According to DFT-PBEsol, zinc on the iridium site (Zn_Ir) in IrNi6Cu (space group #123) (substitution level 1/4) has a DOS within ~0.4 eV of EF of 1.441 states/eV per atom, a spin polarization near the Fermi level of -23.92 %, a total magnetic moment per cell of 9.746 Bohr magnetons and a largest single-site spin moment (m_max) of 0.466 Bohr magnetons.
According to DFT-PBEsol, a neutral C vacancy (next to 3 Ta and 3 V) in Ta4VCrC4 (space group R-3m) (40-atom cell, from the pure elements) has a formation energy of 1.39 eV.
At the WC level, ordered Rb0.75K0.25Na0.5Li0.5Te (space group #42) shows a conduction-band effective mass of 0.22 m_e.
According to DFT-HSE06, the (101) facet of BaAl2Si2 (space group #139) (4.0 Å thick) (remark: doubtful) has an EA of 4.57 eV.
According to DFT-PBEsol, Mg4Ce2PtNi (space group Pm) has an atomic volume of 21.2 Å3/atom.
At the DFT-HSE06 level, WTi2S6 (space group #162) shows a calculated electronic band gap of 0.00 eV.
According to DFT-r2SCAN, a neutral Y interstitial in Y3PtAl3Si2 (space group P-62m) (27-atom cell, from the pure elements) has a formation energy of 6.13 eV.
According to DFT-PBEsol, gold on the platinum site (Au_Pt) in PtCu6 (space group #166) (substitution level 1/4) has a DOS within ~0.4 eV of EF of 0.305 states/eV per atom.
According to PET-OMat-S (machine-learned potential), FeRhPd (space group P4/nmm) has a polycrystalline shear modulus in the Voigt-Reuss-Hill approximation of 130.8 GPa, a Young's modulus E in the Hill approximation of 338.4 GPa, an elastic stiffness constant C11 of 469.8 GPa, an elastic stiffness constant C12 of 136.7 GPa, an elastic stiffness constant C13 of 218.7 GPa and an elastic stiffness constant C33 of 367.1 GPa.
At the DFT-PBEsol level, IrCuS3 (space group #12) shows an atomic volume of 16.6 Å3/atom.
According to optPBE-vdW, tantalum on the hafnium site (Ta_Hf) (site 2 of 2) in Hf2ZrTi3N6 (space group #156) (substitution level 1/8) (remark: doubtful: it includes the strain energy of another functional's geometry) has a substitutional energy of 1.12 eV.
According to DFT-PBEsol, a thin (001)-oriented layer of AuBiTe (~10 Å thick, indexed on the ordered crystal's axes, outermost Bi replaced by As) has an electron work function of 4.71 eV.
According to PBEsol+D3, the (11-20) facet of BaLaNO (space group #160) (11.3 Å thick) (remark: doubtful: it includes the strain energy of another functional's geometry) has a surface energy of 1.03 J m-2.
At the HSEsol level, Ru4Co4Au (space group #139) shows an atomic volume of 12.0 Å3/atom.
At the HISS level, Sc3ZnAl3Si2 (space group P-62m) shows a DOS within ~0.2 eV of EF of 0.346 states/eV per atom.
According to DFT (LDA), Hf4Ni3P8 (space group #115) has a DOS within ~0.4 eV of EF of 0.394 states/eV per atom.
At the DFT-PBEsol level, a neutral Pd vacancy (site 4 of 4) in MgHf2Pd9 (space group P4/mmm) (24-atom cell) shows a DOS within ~0.4 eV of EF of 0.479 states/eV per atom.
At the DFT-PBEsol level, manganese on the vanadium site (Mn_V) (site 1 of 2) in V4Mo3 (space group #166) (substitution level 1/16) shows a substitutional energy of -0.17 eV.
According to AM05, gallium on the zinc site (Ga_Zn) (site 2 of 2) in CdHgZnS3 (space group #25) (substitution level 1/4) (remark: doubtful: it includes the strain energy of another functional's geometry) has a substitutional energy of 0.80 eV.
At the r²SCANh level, Ga3Al3AsSb5 (space group #156) shows a calculated largest spacing between adjacent energy levels near the Fermi level of 1.074 eV and a calculated energy of the lowest unoccupied state relative to the highest occupied state of 1.074 eV.
At the DFT-PBEsol level, a neutral vacant potassium site (Va_K) in K2CuP (space group #63) (supercell of 32 atoms) (remark: doubtful: the moment doesn't fit the electron count, so bands are partly filled on this k-mesh) shows a total magnetic moment per cell of 0.897 Bohr magnetons and a largest single-site spin moment (m_max) of 0.046 Bohr magnetons.
At the PET-OMAD-S (machine-learned potential) level, V2MoAl (space group Ama2) shows an atomic volume of 13.9 Å3/atom.
At the DFT-r2SCAN level, the (110) surface of Pb3S2I2 (space group C2/m) (12.3 Å film) shows a surface energy of 0.22 J m-2.
At the DFT-HSE06 level, the (10-10) facet of 2H delafossite AgAlO2 (5.0 Å thick) shows an EA of 3.26 eV.